Simulation summary

Task: estimate the DFT-PBE result for a Pb dopant on a Mg site in Mg₂Au₃ (P3̄m1, #164) (doped with 25% lead).
Answer: density of states within about 0.4 eV of the Fermi level 0.345 states/eV per atom

Q: What does vdW-DF give for VWS₃Se (P3m1, #156)?
A: The density of states within about 0.4 eV of the Fermi level is 0.296 states/eV per atom, the spin polarisation near the Fermi level is -29.31 % and the largest spin moment on one atom is 0.843 μB.

Q: What does DFT-PBE give for a neutral vacancy on the Bi sublattice in CuBi (P6₃/mmc, #194) (32 atoms/cell) (remark: doubtful)?
A: The density of states within about 0.4 eV of the Fermi level is 0.422 states/eV per atom.

Task: estimate the PBE+D3(BJ) result for a Sn dopant on a Zr site in zirconium trichloride (P6₃/mcm, #193) (substituted fraction x = 1/6) (remark: doubtful: the average over energy may be far from the value at the Fermi level itself, and can even change the other way).
Answer: density of states within about 0.4 eV of the Fermi level 0.101 states/eV per atom

Q: What does DFT-PBEsol give for a neutral O vacancy in CuO (P42/mmc) (32-atom cell)?
A: The density of states within about 0.4 eV of the Fermi level is 0.571 states/eV per atom.

Task: estimate the DFT-PBE result for a Sn dopant on a Ga site in ordered Ga₀.₅Al₀.₅ (R3̄m, #166) (doped with 6.25% tin) (remark: doubtful: the k-mesh, or the interpolation on it, may be too coarse).
Answer: density of states within about 0.4 eV of the Fermi level 0.404 states/eV per atom

Q: What does r2SCAN+rVV10 give for a neutral Se vacancy (site 4 of 4) in NbW3Se8 (Pmm2) (24-atom cell) (remark: doubtful: the average over energy may be far from the value at the Fermi level itself, and can even change the other way)?
A: The density of states within about 0.4 eV of the Fermi level is 0.156 states/eV per atom.

Q: What does DFT (LDA) give for MoCrN₂ (Pmm2, #25) (remark: doubtful)?
A: The density of states within about 0.4 eV of the Fermi level is 0.612 states/eV per atom.